a free-standing (001) film of 6 cation layers cut from polar orthorhombic (Pca21) Hf0.5Zr0.5O2 (polar axis c, Hf and Zr in alternate planes, 1×2 cell, with 2 × (OH⁻ added on the positive face and H⁺ added on the negative face), doped with 2 La for Hf and 1 O vacancy per 53 Å² cell, dopants in the outermost cation layer at the polarization's positive face) was studied in one-shot HSE06 on r2SCAN+rVV10 orbitals and geometries (remark: the same calculation in r2SCAN+rVV10 missed its lab check; includes a lasting rearrangement of the host; the doped film is only metastable with the dopants in the middle), where its dopant segregation energy (mid-film reference, negative when segregation is favored) equals -1.016 eV per La.
an isolated slab with 6 metal-atom layers built from bulk P21/c HfO2 in the (001) orientation (2×1 cell, bare, doped with 2 La for Hf and 1 O vacancy per 53 Å² cell, dopants in the second cation layer) was studied in r2SCAN+rVV10 (remark: this method missed its lab check; the doped film is only metastable with the dopants in the middle), where its dopant segregation energy (mid-film reference, negative when segregation is favored) equals -0.464 eV per La.
a free-standing (101) film of 6 cation layers cut from tetragonal (P42/nmc) ZrO2 (indexed on a 3.6 × 3.6 × 5.2 Å cell, bare, doped with 1 La for Zr and 1 interstitial H per 45 Å² cell, dopants in the second cation layer) was studied in r2SCAN on r2SCAN+rVV10 geometries (remark: the same calculation in r2SCAN+rVV10 missed its lab check), where its dopant segregation energy (mid-film reference, negative when segregation is favored) equals -0.321 eV per La.